Calculated properties

## Tl₂HgZnS₄ [P3m1]
HSE06 results
calculated energy band gap: 0.89 eV